GGA-PBE run on Al3PN2 (space group Cmc21), -1.5% uniaxial strain along [001] (remark: doubtful) finished: reciprocal of the direction-averaged inverse hole effective mass = 0.925 m0
PBE+SOC run on PtZrTiS6, sheet, +1.5% biaxial strain in its plane finished: reciprocal of the direction-averaged inverse hole effective mass = 0.519 m0
WC run on zinc blende ZnSe finished: reciprocal of the direction-averaged inverse hole effective mass = 0.226 m0; vs experiment: hole mass = 0.6 m_e (zincblende)
LDA run on Al2S3 (space group P61), at 2 GPa finished: reciprocal of the direction-averaged inverse hole effective mass = 0.668 m0
GLLB-SC run on HfZrTi2O8 (space group C222), +2% equibiaxial strain in (100) (remark: doubtful) finished: reciprocal of the direction-averaged inverse hole effective mass = 4.272 m0
r2SCAN+rVV10 run on Ca2SnPbO6 (space group Fm-3m) finished: reciprocal of the direction-averaged inverse hole effective mass = 1.079 m0
GFN1-xTB (tight binding) run on WMo3Se8 (space group Pmm2), [100]–[010] shear strain: +3.6% finished: reciprocal of the direction-averaged inverse hole effective mass = 0.965 m0, E(ε) − E(0) = 0.620 meV atom⁻¹, shear stress = 0.266 GPa
GGA-PBEsol run on K2SbNbO6 (space group Pm), [100]–[010] shear strain: +1.5% (remark: doubtful: it relaxed to a cell whose proportions differ from the given one's by over 8%) finished: reciprocal of the direction-averaged inverse hole effective mass = 1.206 m0, E(ε) − E(0) = 1.040 meV atom⁻¹, shear stress = 1.467 GPa
r²SCAN run on AgAlTe2 (space group I-42d), +1.6% biaxial strain in the (001) plane finished: reciprocal of the direction-averaged inverse hole effective mass = 0.317 m0
GGA-PBEsol run on defect chalcopyrite CdGa2Te4 finished: reciprocal of the direction-averaged inverse hole effective mass = 0.195 m0
r²SCAN run on Na2GeO3 (space group Cmc21), P = 5 GPa finished: reciprocal of the direction-averaged inverse hole effective mass = 3.234 m0
GGA-PBEsol run on Ga2In3AlN6 (space group Amm2) finished: reciprocal of the direction-averaged inverse hole effective mass = 0.508 m0
GGA-PBE run on Pb2BiNbO6 (space group Amm2) (remark: doubtful: the k-points may have missed a band edge, or a crossing of bands) finished: reciprocal of the direction-averaged inverse hole effective mass = 0.913 m0
GGA-PBEsol run on ZrGeSi2O8 (space group I-4) (remark: doubtful) finished: reciprocal of the direction-averaged inverse hole effective mass = 1.285 m0
r2SCAN+D3(BJ) run on TiF2Cl2 (space group Cmmm), -0.5% equibiaxial strain in (010) (remark: doubtful) finished: reciprocal of the direction-averaged inverse hole effective mass = 1.506 m0
GGA-PBEsol run on ZrTiO4 (space group Cmmm), -2% biaxial strain in the (001) plane finished: reciprocal of the direction-averaged inverse hole effective mass = 1.831 m0
revTPSS run on WSe3 (space group P4/ncc) finished: reciprocal of the direction-averaged inverse hole effective mass = 1.128 m0
PBE+D4 run on Cd2SSe (space group P3m1), ε_biax = +1% in the (0001) plane, all other strains zero finished: reciprocal of the direction-averaged inverse hole effective mass = 0.246 m0, E(ε) − E(0) = 2.039 meV atom⁻¹, mean in-plane stress (negative in compression) = 1.169 GPa
GGA-PBE run on ZnGeP2 (space group Pna21) finished: reciprocal of the direction-averaged inverse hole effective mass = 0.222 m0; vs experiment: ZnGeP2 (chalcopyrite, I-42d): hole mass = 0.5 m_e
optB86b-vdW run on Ca2ZrTiO6 (space group I4/m) (remark: doubtful) finished: reciprocal of the direction-averaged inverse hole effective mass = 0.737 m0
r²SCAN run on ScLuIn2O6 (space group I-42m) finished: reciprocal of the direction-averaged inverse hole effective mass = 0.787 m0
GGA-PBEsol run on M'-YTaO4, -1% equibiaxial strain in (100) finished: reciprocal of the direction-averaged inverse hole effective mass = 1.808 m0, E(ε) − E(0) = 2.378 meV atom⁻¹, mean in-plane stress (negative in compression) = -2.846 GPa
GGA-PBEsol run on TaVO5 (space group P2/m), P = 20 GPa finished: reciprocal of the direction-averaged inverse hole effective mass = 1.786 m0
GGA-PBEsol run on MgInAlO4 (space group R3m), P = 6 GPa finished: reciprocal of the direction-averaged inverse hole effective mass = 2.422 m0